With r2SCAN meta-GGA, we obtain for CaRh$_2$Si$_2$ (space group I4/mmm, No. 139) a calculated density of 6.04 g/cc, an energy above the convex hull of competing phases of -115 meV atom⁻¹, a cohesive energy of 5.51 eV/atom and a total density of states (TDOS) at E$_F$ of 0.28 per eV per atom. Calculations on B$_2$NbNi$_2$ (space group C2/m, No. 12) with r2SCAN meta-GGA yield a calculated density of 7.72 g/cc, an energy above the convex hull of competing phases of 158 meV atom⁻¹, a cohesive energy of 6.03 eV/atom and a total density of states (TDOS) at E$_F$ of 0.50 per eV per atom.